Calculated properties

At the r2SCAN meta-GGA level, the (100) surface plane of Ir₂W (Pnma, orthorhombic) shows a work function of 5.0 eV.